Simulation summary

Mg₂GePBr₃ (P4/mmm, No. 123) was studied in LDA (remark: doubtful), where its density of states N(E) averaged over approximately EF ± 0.2 eV equals 0.123 states/eV per atom.
full-Heusler Ga₂IrLi (under biaxial strain of +3% in the (001) plane) was studied in vdW-DF-C09, where its density of states N(E) averaged over approximately EF ± 0.2 eV equals 0.403 states/eV per atom and its Fermi velocity averaged over the Fermi surface equals 7.801 10⁵ m/s.